Simulation summary

1. (10-10) MgAu2Ga surface [P6_3/mmc, No. 194], t_film = 3.8 Å: PET-OMat-S (machine-learned potential) surface energy 1.0 J/m²
2. (1 0 0) Sc5GeTe4 surface [I4/m, No. 87], t_film = 9.1 Å: DFT (PBEsol) surface energy 0.9 J/m²